1. sulfur grain-boundary diffusion along the CSL Σ5 (310)[001] symmetric tilt boundary in face-centred cubic silver: RPBE (remark: the same calculation in r2SCAN missed its lab check) energy of the segregated solute minus that at its most stable site in bulk Ag -0.51 eV